Calculated properties

w-AlN | HSE06 | computed least direct gap 5.60 eV [experiment: band gap 6.02 eV]
AlO6Y3 (space group Cmc21), temperature: 300 | Boltzmann equation in the hybrid HSE06 | mean lattice thermal conductivity at 300 K by the Boltzmann equation in HSE06 4.56 W/(m K) | lattice thermal conductivity in its worst direction at 300 K by the Boltzmann equation in HSE06 3.22 W/(m K) | ratio of the best direction's lattice thermal conductivity to the worst's at 300 K by the Boltzmann equation in HSE06 1.83 | mean width of the phonons, as a share of their frequency, at 300 K by the Boltzmann equation in HSE06 1.99 % | share of the lattice thermal conductivity that is tunnelling between modes at 300 K by the Boltzmann equation in HSE06 10.28 %
MgP2Sn (space group I-42d), gap: HSE06, wavelength: 589, thickness: 500 | r2SCAN | computed Kane energy of the transition across the least direct gap 3.70 eV
Ge2MgNi2 (space group I4/mmm) | Meep, on r2SCAN | wire-grid extinction ratio at 248 nm 24.2 dB | wire-grid transmittance at 248 nm 45 %
CaO6Sr5 (space group C2/m) | r2SCAN | lattice thermal conductivity along a at 300 K by the Boltzmann equation in r2SCAN 6.83 W/(m K) | lattice thermal conductivity along b at 300 K by the Boltzmann equation in r2SCAN 6.72 W/(m K) | lattice thermal conductivity along c at 300 K by the Boltzmann equation in r2SCAN 6.60 W/(m K) | free path beyond which half of the heat is carried at 300 K by the Boltzmann equation in r2SCAN 59.0 nm | mean lattice thermal conductivity with one isotope of each element at 300 K by the Boltzmann equation in r2SCAN 6.63 W/(m K) | share of the heat-carrying phonons' scattering that is by four-phonon collisions at 300 K by the Boltzmann equation in r2SCAN 7.7 %
ordered ZnSe0.5S0.5 (space group P-4m2) | r2SCAN+rVV10 | density 4.82 g/cm³ | energy above competing phases 10 meV/atom | cohesive energy 3.18 eV/atom
Ca2Zr7O16 (space group R-3) | HSE06 | lattice thermal conductivity in its best direction at 300 K by the Boltzmann equation in HSE06 4.68 W/(m K)
SrVTeO6 (space group P312) | HSE06 | computed band gap 3.0 eV
GeSe2Sr (space group P21/c), temperature: 300 | r2SCAN | lattice thermal conductivity in its best direction at 300 K by the Boltzmann equation in r2SCAN 2.89 W/(m K) | mean lattice thermal conductivity with one isotope of each element at 300 K by the Boltzmann equation in r2SCAN 2.10 W/(m K) | share of the heat-carrying phonons' scattering that is by four-phonon collisions at 300 K by the Boltzmann equation in r2SCAN 8.5 % | free path beyond which half of the heat is carried at 300 K by the Boltzmann equation in r2SCAN 13.5 nm | lattice thermal conductivity along a at 300 K by the Boltzmann equation in r2SCAN 2.25 W/(m K) | lattice thermal conductivity along b at 300 K by the Boltzmann equation in r2SCAN 1.19 W/(m K)
InO (space group I4/mmm) | first-order quasi-harmonic phonons in HSE06 (with r2SCAN's k-mesh correction) | volume at 300 K with vibrations by HSE06 18.34 Å³ per atom | share of the positive part of the expansion at 300 K that modes with a negative Grüneisen parameter cancel, by HSE06 7 %
Mg2AuInS4 (space group Cm) | HSE06 | computed band gap 1.2 eV
CoGa (space group P21) | r2SCAN (remark: the magnetic order is undecided) | largest atomic moment 1.29 μB | magnetisation 0.00 T | size of the spin polarisation at Fermi level 0.00 % | lead of parallel spins over the best other order -2 meV per magnetic atom
Ag2S3SiTeZn (space group Cm) | HSE06 | computed least direct gap 1.75 eV
Ga2SiTe (space group I-42d), temperature: 600, bands: hse06, doping: 19 | Boltzmann transport at a constant relaxation time (r2SCAN's bands fitted to HSE06's, with spin-orbit coupling) | Seebeck coefficient with 10¹⁹ holes per cm³ at 600 K from the bands alone 334 μV/K | conductivity mass with 10¹⁹ holes per cm³ at 600 K 0.42 mₑ | complexity factor with 10¹⁹ holes per cm³ at 600 K 2.0 | peak power factor with holes at 600 K for 10 fs 22.3 μW/(cm K²) | peak power factor with holes at 600 K for 10 fs along the best axis 23.1 μW/(cm K²) | ratio of the best axis's peak power factor with holes at 600 K to the worst axis's at that doping 1.1
Cu2GeS2Te2Zn (space group C2) | Boltzmann equation in the hybrid HSE06 | share of the lattice thermal conductivity that is tunnelling between modes at 300 K by the Boltzmann equation in HSE06 1.60 % | ratio of the best direction's lattice thermal conductivity to the worst's at 300 K by the Boltzmann equation in HSE06 1.10 | lattice thermal conductivity in its worst direction at 300 K by the Boltzmann equation in HSE06 5.04 W/(m K) | mean width of the phonons, as a share of their frequency, at 300 K by the Boltzmann equation in HSE06 2.39 % | mean lattice thermal conductivity in HSE06 at 300 K 5.35 W/(m K)
O3SiV (space group C2/c) | r2SCAN, at 300 K with vibrations | volume at 300 K with vibrations by r2SCAN 10.53 Å³ per atom
FeO3Sr2 (space group Immm) | r2SCAN | largest atomic moment 3.30 μB | magnetisation 0.00 T | lead of parallel spins over the best other order -120 meV per magnetic atom [experiment: FeO3Sr2 (phase not stated): ordered moment 3.1 μB (for Fe)]
Cu7S4 (space group Pnma), (112) surface | r2SCAN | work function 5.3 eV
MgCd3Se4 (space group P-43m), temperature: 600, bands: hse06, carriers: holes, doping: 19 | AMSET without the carriers' screening of phonons (r2SCAN's bands fitted to HSE06's, without spin-orbit coupling) | mobility of holes at 600 K by AMSET 7 cm²/(V s) | mobility of holes at 600 K by AMSET along the second-best axis 7 cm²/(V s) | share of polar phonons in the pure crystal's scattering of holes at 600 K 92 % | rate at which polar phonons scatter holes in the pure crystal at 600 K 261.7 per ps | mobility with 10¹⁹ holes per cm³ at 600 K by AMSET 6 cm²/(V s) | conductivity with 10¹⁹ holes per cm³ at 600 K by AMSET 10 S/cm
Pt3S8Ta2 (space group Pbam) | r2SCAN+rVV10 | net moment 0.0 μB per atom
HfSc2Se4 (space group Cmmm) | Meep, on r2SCAN | wire-grid extinction ratio at 248 nm 40.9 dB | wire-grid transmittance at 248 nm 42 %
LiSe2Zr (space group P-3m1) | r2SCAN+rVV10 | plasma frequency along a 4.83 eV | plasma frequency along b 4.83 eV | plasma frequency along c 1.80 eV | highest plasma frequency of any direction 4.83 eV
Ba3In2O6 (space group I4/mmm) | strained cells' levels (r2SCAN, without spin-orbit coupling) | holes' deformation potential 2.2 eV
AgHfNi (space group I4mm) | r2SCAN | energy of formation -0.2 eV per atom
Au3Ga2Rb (space group Pnma) | r2SCAN | net moment 0.0 μB per atom
galaxite (Al2MnO4), temperature: 300 | Boltzmann equation in r2SCAN+U | mean width of the phonons, as a share of their frequency, at 300 K by the Boltzmann equation in r2SCAN+U 1.10 % | share of the lattice thermal conductivity that is tunnelling between modes at 300 K by the Boltzmann equation in r2SCAN+U 4.00 %
BGeLaO5 stillwellite (space group P31) | HSE06 | net moment 0.0 μB per atom
AsCaRb (space group P63/mmc) | r2SCAN+rVV10 | net moment 0.0 μB per atom
ordered Mg0.5Zn0.5S (space group Pna21) | r2SCAN, from the elastic constants | longitudinal sound speed of a polycrystal 5.84 km/s | shear sound speed of a polycrystal 2.94 km/s | Debye temperature from the elastic constants 354 K
N3OTi4 (space group Pm-3m) | phonons alone in r2SCAN, at 300 K | mean free path of electrons at 300 K in r2SCAN, with any correction for spin-orbit coupling 2.3 nm | phonon-limited resistivity at 300 K 27.25 μΩ cm
Ca4Hf4O11 (space group Pm) | r2SCAN | shear modulus 90 GPa | Young's modulus 225 GPa
FLuO3Ti (space group P21/c), without spin polarization | r2SCAN | density 7.02 g/cm³ | cohesive energy 6.81 eV/atom